Computed values

Ru60Al15C25 as a non-crystalline solid, melt-quenched, atoms at rest by r2SCAN + Kubo-Greenwood on PBEsol geometries (remark: this method missed its lab check on glasses; some light atoms bonded to each other; not fully relaxed; a learned potential made the glass) → ρ(T → 0) 174 micro-ohm cm
rock-salt-structured SrO with Sr-site Mg substitution (2 in 16 f.u.), one quasi-random cell, stress-free, space group Cm, pseudocubic axes a ≤ b ≤ c by GGA-PBEsol (remark: not checked against measurements; includes local shifts around the defects) → site-averaged Sr polar displacement δ_a 0.014 angstrom, average polar displacement of Sr along b 0.037 angstrom, mean Sr polar displacement along the c axis 0.037 angstrom
amorphous ternary oxide containing indium and zinc in a mole ratio of 1 to 5, O atom (bonded to 2 In and 2 Zn; 2.94 Å from the defect) at an O vacancy (charge 0; the missing O was bonded to 2 In and 2 Zn; nearest metals In at 1.5 Å, Zn at 2.0 Å, In at 2.5 Å, Zn at 2.5 Å and Zn at 3.3 Å) by r²SCAN (remark: such values missed their lab check; a learned potential made the glass; includes a lasting rearrangement of the glass; the sign means little, as η is near 1) → nuclear quadrupole coupling constant C_Q of ¹⁷O -1.74 MHz, asymmetry η_Q of the quadrupole coupling tensor 0.92
hydroxylated α-phase Al2O3(0001) at 5.1 terminal plus 5.1 bridging OH per nm², reaction O-H* + WF6 → O-WF5* + HF (first ligand exchange), 1.37 nm² cell by transition-state theory on HSE06-D3(BJ)//r2SCAN+rVV10 (remark: r2SCAN+rVV10 missed its lab check on barriers; a lower path may exist) → log10(k_f/s⁻¹) at 300 °C starting from the adsorbed pre-reaction complex 6.6, log10(k_f/s⁻¹) at 400 °C starting from the adsorbed pre-reaction complex 7.6
RhCl(CO)2 adsorbed on the Rh(100) surface by rev-vdW-DF2 (remark: this method missed its lab check; some starts fell apart, so it may be short-lived) → ΔE_ads (negative for stable adsorption) -4.02 eV, E_form (ref. Rh(s), CH4(g), H2O(g), HCl(g), H2(g)) 1.02 eV
Au_3 adsorbed on the (2×1) O/W(110) surface with 0.50 ML O in triply coordinated sites, unreacted with the surface by RPBE (remark: the same calculation in r2SCAN+rVV10 missed its lab check) → ΔE(upright or heaped − flat-lying) 0.31 eV
uncoated θ-TaN(0001) whose outermost layer is Ta, ordered monolayer of the carboxylic acid C19H38O2 (R-COOH → RCOO* + ½ H2, R = octadecyl), 3.84 molecules per nm², 2 per cell by rev-vdW-DF2 (remark: a carboxylate has bent over, and binds through its carbon too; a packing with broken molecules is lower, so the layer may not last) → number of gauche defects in the chains 0 per cell, average number of bonds to the surface 9 per molecule, average O–Ta bond length (molecule–surface) 2.28 angstrom, average C–Ta bond length (molecule–surface) 2.47 angstrom
ZnTe (F-43m), S on Te's site at the Te core of the 30° Shockley partial, Burgers vector 1/6⟨112⟩, line along ⟨110⟩, glide plane (111), lowest core structure found, one defect per 17.3 Å of line by HSE06 on r2SCAN geometries (remark: the same calculation in r2SCAN missed its lab check in Si) → dislocation binding energy for a Fermi level 0.5 eV above the valence band maximum, positive if attractive 0.89 eV, dislocation binding energy for a Fermi level 2.08 eV above the valence band maximum, positive if attractive 0.28 eV
H_i near the HfO2/InAs(001) interface with In termination, 2.1 Å into the InAs from interface 1, the upper cation-terminated (001) face of InAs against HfO2, bonded to 1 As at charge +1, bonded to 1 In at charge -1 by HSE (remark: one site in one model; one charge is only metastable; this method missed its lab check) → E(+1/-1) − E_V, with E_V of amorphous HfO2 3.51 eV, CTL (+1/-1) depth below the a-HfO2 CBM 2.04 eV, E_t − E_v (0/-1), InAs 0.87 eV, E_c − E(0/-1), InAs -0.63 eV, E(0/-1) − E_V, with E_V of amorphous HfO2 3.36 eV, CTL (0/-1) depth below the a-HfO2 CBM 2.20 eV
single F atom on suspended graphene containing a double vacancy, where it lands by rev-vdW-DF2 on r2SCAN+rVV10 geometries (remark: the spin state depends on the k-mesh) → net spin magnetic moment μ_s 0.00 μB
amorphous Al2O3 on amorphous In3GaZn2O8, O atom (bonded to 2 Al at 1.71 to 1.75 Å and 1 In at 2.16 Å; 2.9 Å from the defect's centre; 0.9 Å into the amorphous In3GaZn2O8 from the interface) at an O vacancy (charge +2; 1.2 Å into the amorphous Al2O3 from the interface) in a stack by HSE (remark: one small model of the interface; includes a wider rearrangement of the stack) → q_O (IAO, ground state) -0.89 e
rutile TiO2, Hg incorporated on the Ti sublattice (Hg_{Ti}), net spin 1 μB at charge +1 and 0 μB at charge 0 by DD-r2SCAN + one-dimensional multiphonon theory with HSE06 coupling (remark: one charge is never the lowest (negative U); depends on the cell's size; the host also self-traps holes; from an extrapolated curve; other routes probably dominate; such values missed their lab check badly, and real capture can be far faster) → direct multiphonon hole capture cross-section at 300 K, charge state 0 2.4e-18 cm²
zinc blende Ge0.5Si0.5 (#216), S incorporated on the Ge sublattice (S_{Ge}), ordered model, neutral, 1e20 defects/cm³ by HSE06 (partly with r2SCAN force constants) + T-matrix and Boltzmann transport (remark: the same calculation in r2SCAN missed its lab check; rough, as its electronic state depends on the k-points; the real, disordered material conducts heat much less well; rough, as a distortion around the defect is nearly unstable; the force constants are rough) → mean defect-induced phonon scattering rate at 0.5 THz 1.5 ns⁻¹, mean defect-induced phonon scattering rate at 1 THz 67 ns⁻¹, mean defect-induced phonon scattering rate at 1.5 THz 550 ns⁻¹, mean defect-induced phonon scattering rate at 2 THz 160 ns⁻¹, mean defect-induced phonon scattering rate at 3 THz 95 ns⁻¹, mean defect-induced phonon scattering rate at 4 THz 85 ns⁻¹
amorphous SiO2 slab bearing 4.1 OH per square nanometer of surface, band of the Si-O stretch of OH bonded to Si (the 3rd highest in wavenumber of 3 such; 2 modes per cell) at the reacting site after the step O-SiHCl2* + H2O → O-SiHCl(OH)* + HCl (earlier: SiHCl3 binds at O-H and loses Cl as HCl), 1.5 nm² cell by r2SCAN+rVV10 (remark: not checked against measurements; one small patch, and a learned potential made the glass; the product may have lower forms) → integrated IR absorption intensity per cell, polarised along the surface normal 16 km/mol
a rearranged form of amorphous Si3N4 with NH2 and NH, after adsorbing 1.7 HCl per nm², 1.16 nm² cell by r2SCAN+rVV10 (remark: a rebuilt layer, which a real surface needn't reach; one patch of a glass that a learned potential made; the starting surface has a lower form) → valence band maximum of the slab's upper half relative to vacuum -5.14 eV, local LUMO energy in the slab's upper half (vacuum level as zero) -0.82 eV
bare RuAl(110), ordered monolayer of the phosphonic acid C4H11O3P (R-PO(OH)2 → RPO3* + H2, R = butyl), 3.19 molecules per nm², 2 per cell by rev-vdW-DF2 (remark: this kind of calculation missed its lab check; r2SCAN+rVV10's magnetism here may be an artefact; such tilts were far too large; the molecules pull a cation off the surface, and may etch it) → average angle between the molecular tails and the surface normal 36 degrees
the reaction 5 TiF4(g) + 32 SiHCl3(g) → Ti5Si3(s) + 9 SiCl4(g) + 20 SiCl3F(g) + 16 H2(g) by optB88-vdW//rev-vdW-DF2 (remark: this method missed its lab check, putting depositions too far uphill) → ΔE_rxn (electronic) -1.10 eV, reaction Gibbs energy at 200 °C with all gaseous species at partial pressures of 1 bar -3.80 eV, reaction Gibbs energy at 300 °C with all gaseous species at partial pressures of 1 bar -4.25 eV, reaction Gibbs energy at 400 °C with all gaseous species at partial pressures of 1 bar -4.73 eV
N vacancy near the interface of SiO2 on Si3N4 (model 2), 1.2 Å into the amorphous Si3N4 from interface 2, at a site bonded to 3 Si, Fermi level at the VBM of amorphous Si3N4, against N2 molecules by HISS (remark: one site in one model; the defect moves or rebonds away from this site; not checked against measurements) → ΔE_f, charge state +1 1.63 eV
intermediate in the aqueous oxidation of the Si-Si bond of SiF2-Si on an edge of a ten-atom cage cut from silicon and capped with H, as on a (100) face (a cluster model of silicon) by peracetic acid with HF, 3 further explicit waters, etchant at 1 mol/L, its parts already together, multistep oxidation; at this point: adduct by ωB97M-V/SMD//B3LYP-D4 → Wiberg bond index of the Si–Si bond to the leaving group 0.87, IAO charge on the central Si atom 1.18 e, IAO charge on the leaving Si -0.03 e, Wiberg bond order of the new Si–O bond 0.52
monoclinic Ga2O3, N–H defect pair (N_{O}–H_{i}), on the O site with 3 Ga neighbours at a mean 1.87 Å, net spin 0 μB at charge +2 and 1 μB at charge +1, in a metastable form at charge +1 by HISS (remark: one charge is never the lowest (negative U); the pair isn't bound at some charges; this method missed its lab check) → double donor level (2+/+) above E_v 1.87 eV, double donor level (2+/+) below E_c 3.52 eV
amorphous In-Ga oxide (In:Ga = 3:1), O atom (bonded to 4 In; 3.38 Å from the defect) at interstitial H (charge +1; as a hydroxyl; nearest metals In at 2.4 Å, In at 2.4 Å, In at 2.8 Å, In at 2.9 Å and In at 2.9 Å) by LAK on r2SCAN geometries (remark: such values missed their lab check; a learned potential made the glass) → nuclear quadrupole coupling constant C_Q of ¹⁷O -1.60 MHz
4H-SiC (#186), Al–Si defect pair (Al_{Si}–Si_{C}), 4H polytype, charge 0, spin 1/2, on the quasi-cubic site of C and the quasi-cubic site of Si, about C3v symmetry, nucleus: Si with 4 C at 1.90 Å, 3.2 Å from the atom with the most spin by DD-PBE0 on HSE06 geometries (remark: the isotropic part lacks core polarization) → ²⁹Si Fermi contact term -24.5 MHz, axial spin-dipolar term b of the ²⁹Si A-tensor (A∥ = a_iso + 2b) -0.31 MHz
zinc-blende GaP (F-43m), Ru on Ga's site, charge +1 by GGA-PBEsol (remark: from a small supercell, whose images affect the defect strongly) → d(Ru–P) for the 4 closest P atoms 2.26 angstrom, radial force constant k_r between Ru and each of its 4 nearest P neighbours 10.3 eV/Å²
Zn cluster with 2 atoms on Ta(110), lowest flat-lying form by r2SCAN+rVV10 → smallest Zn-Zn separation within the cluster 2.76 angstrom, minimum distance to surface Ta atoms 2.63 angstrom, cluster net charge from Bader analysis -0.53 e, sum of the Hirshfeld spin moments of the cluster atoms 0.0 μB, E_adh (vs. isolated cluster at its as-adsorbed geometry, positive if bound) 3.95 eV